{"formula": "P42/mnm SnO2 with [P_Sn] = 1.7×10²¹ cm⁻³ (6.25% of Sn sites)", "case": "neutral dopants in a periodic supercell, undoped r2SCAN lattice parameters, without SOC", "xc": "r2SCAN", "remark": "not checked against measurements", "Fermi level position above the CBM (pristine host, same electron density, compensating jellium) [eV]": 1.587}
{"formula": "zinc blende AlN with Zn on 33.3% of the cation sites and V on 16.7% of the cation sites", "case": "stress-free, one quasi-random Al24Zn16V8N48 cell", "xc": "r²SCAN+rVV10", "remark": "not checked against measurements", "cell length a [Å]": 4.445}
{"formula": "CH3OH adspecies on the Si termination of Mo3Si(110)", "xc": "rev-vdW-DF2", "closest O(ads)–Mo(surf) contact [Å]": 2.33, "length of the C–H bond in the adsorbed state [Å]": 1.10, "length of the C–O bond in the adsorbed state [Å]": 1.45, "length of the O–H bond in the adsorbed state [Å]": 0.98}
{"formula": "monoclinic HfO2(010) film with Mo(110) top and bottom electrodes and 5.6 × 10¹⁴ cm⁻² of extra oxygen", "case": "model's only Mo atom bonded to nine Mo and one O in the electrode in a stack", "xc": "PBEsol on r²SCAN geometries", "remark": "atoms' shifts narrowly missed their lab check; one small model of the interface", "Mo 3d XPS chemical shift in the initial-state picture, measured from the mean line position inside the electrode [eV]": 0.06}
{"formula": "B in place of one Si atom 2.1 Å below the Sc-terminated ScSi(010) surface", "case": "axes c < a < b", "xc": "r²SCAN+rVV10 on rescaled rev-vdW-DF2 geometries", "remark": "the same calculation in rev-vdW-DF2 missed its lab check on pure metals; run without spin, though it may be magnetic", "substitution energy E_sub with BH3 gas minus 3/2 H2 as the B reservoir and solid Si as the Si reservoir [eV]": -0.07}
{"formula": "gaseous Rh(SiH2Cl)(C2H4)CpCl", "xc": "ωB97X-D3(BJ)", "net dipole moment [D]": 5.09}
{"formula": "H-covered Co(0001) (1 ML, fcc sites)", "case": "reaction HfCl4 → HfCl3* + Cl*, 0.84 nm² of surface per supercell", "xc": "rev-vdW-DF2//r²SCAN+rVV10", "remark": "not checked against measurements", "ΔE_rxn (separated reactants → adsorbed products) [eV]": 0.46}
{"formula": "gas-phase reaction HfI4 + NH3 → HfI3(NH2) + HI", "xc": "transition-state theory on ωB97M(2)//PBE0-D3(BJ)", "remark": "not checked against measurements; the barrier from the reactants' complex may be much higher", "log10 of the pseudo-first-order rate constant in s⁻¹ at 100 Pa of co-reactant and 200 °C": -5.4, "log10 of the pseudo-first-order rate constant in s⁻¹ at 100 Pa of co-reactant and 300 °C": -3.8, "log10 of the pseudo-first-order rate constant in s⁻¹ at 100 Pa of co-reactant and 400 °C": -2.7}
{"formula": "amorphous SiO2 surface with an OH density of 4.1 nm⁻²", "case": "reaction O-[C3H9Si]* + Ru(acac)2(CO)2 → O-Ru(acac)(CO)2* + [C3H9Si]acac (Ru(acac)2(CO)2 = bis(acetylacetonato)dicarbonylruthenium) at a full inhibitor layer of (dimethylamino)trimethylsilane (bound by SiMe3(NMe2) + H* → SiC3H9* + C2H7N; 2.8 per nm²), less one molecule per cell,, 1.45 nm² of surface per supercell", "xc": "rev-vdW-DF2//r²SCAN+rVV10", "remark": "not checked against measurements; a higher saddle may lie on the way; crowded by its periodic images; one patch of a glass that a learned potential made; the slab has a lower form", "activation energy E_a referenced to the adsorbed state [eV]": 3.18}
{"formula": "clean Si(001)-(2×1) surface", "case": "reaction SiH3Cl(g) → SiH2Cl* + H* (dissociative adsorption; SiH2Cl goes to the Ge atom and H to the Si atom) at the two atoms of one dimer (bare Si and bare Ge), slab model with a 2.36 nm² lateral cell", "xc": "RPBE//r²SCAN+rVV10", "remark": "not checked against measurements", "adsorption energy before reaction (negative if bound) [eV]": 0.00, "E_rxn (product vs. separated reactants) [eV]": -1.25}
{"formula": "monoclinic HfO2", "sg": "P21/c, monoclinic", "case": "chromium incorporated on the hafnium sublattice, charge 0, spin 1, about C1 symmetry, nucleus: Hf with 7 O at 2.05 to 2.26 Å, 3.28 Å from the atom with the most spin", "xc": "HSE06", "N↑ − N↓ in the atom's Voronoi cell [electrons]": 0.004, "d-projected spin magnetization within the atom's PAW sphere [electrons]": 0.003}
{"formula": "In-Ga-Zn oxide (amorphous, 2:1:2 metal atomic ratio)", "case": "O atom (bonded to 3 In; 3.83 Å from the defect) at interstitial H (charge -1; as a hydroxyl; nearest metals Zn at 2.4 Å, Ga at 2.5 Å, Ga at 2.6 Å, In at 2.8 Å and Ga at 2.8 Å)", "xc": "r2SCAN", "remark": "such values missed their lab check; a learned potential made the glass; the structure isn't a minimum in HSE06; it may ionize in a larger cell; metals trap two of the electrons, and in HSE06 such forms are almost never as stable as charge +1; includes a lasting rearrangement of the glass", "¹⁷O quadrupole coupling constant (C_Q) [MHz]": 4.21, "EFG asymmetry parameter η": 0.64}
{"formula": "In-Ga-Zn oxide (amorphous, 1:3:2 metal atomic ratio)", "case": "In atom (bonded to 5 O; 3.31 Å from the defect) at interstitial H (charge -1; as a hydroxyl; nearest metals Zn at 2.6 Å, Ga at 2.6 Å, Ga at 2.7 Å, In at 3.3 Å and In at 3.3 Å)", "xc": "r2SCAN", "remark": "such values missed their lab check, which had only other elements; a learned potential made the glass; metals trap two of the electrons, and in HSE06 such forms are almost never as stable as charge +1", "QCC C_Q for In-115 [MHz]": 286, "EFG asymmetry parameter η": 0.43}
{"formula": "N_Co defect 0.9 Å beneath the Co/Si-terminated (100) surface of CoSi", "case": "relaxed N position: off-site", "xc": "r²SCAN+rVV10 on rescaled rev-vdW-DF2 geometries", "remark": "the same calculation in rev-vdW-DF2 missed its lab check on pure metals; the slab may have a lower magnetic state; metastable, as the impurity lies over 1 eV lower away from the site", "segregation energy relative to the equivalent site 4.3 Å below the surface (negative if this site is favored) [eV]": -1.12}
{"formula": "CHCHCCCHCHC* fragmentation step giving CCHCHC* + CHCHC* on an Ir(211) slab", "xc": "RPBE//rev-vdW-DF2", "activation energy from the adsorbed reactant [eV]": 1.40}
{"formula": "amorphous InGaZnO4", "case": "Ga atom (neighbours O at 1.84, 1.85 and 1.87 Å; H at 1.69 Å; nearest metal Ga at 2.97 Å; 1.69 Å from the defect) at interstitial H (charge -1; as H on metal; nearest metals Ga at 1.7 Å, Zn at 1.7 Å, Ga at 3.0 Å, In at 3.3 Å and Ga at 3.4 Å)", "xc": "LAK ΔSCF on r²SCAN geometries", "remark": "not checked against measurements; a learned potential made the glass; the structure isn't a minimum in HSE06; usually not the lowest form at this charge; without the cell's charged background, about 0.2 eV higher per unit of positive charge", "Ga 2p chemical shift in binding energy, referenced to the average of all Ga sites in the defect-free film [eV]": -0.22}